1. O-precovered Ru(0001) (0.25 ML, hcp sites, 2×2), surface Ru atom (bonded to O and 9 Ru, and to O of the adsorbate; 1.1 Å below the adsorbate-free surface's top heavy atom; one of 2 alike) beside intact adsorbed O2, surface coverage 0.99 nm⁻²: PBEsol ΔSCF on r2SCAN+rVV10 geometries (remark: at best metastable, as a reacted form is lower) binding energy of the Ru 3d5/2 photoemission line (zero at the Fermi level, calibrated using one measured line) 280.23 eV, ruthenium 3d5/2 core-electron binding energy shift (ΔCEBE) from the same level in the substrate 0.24 eV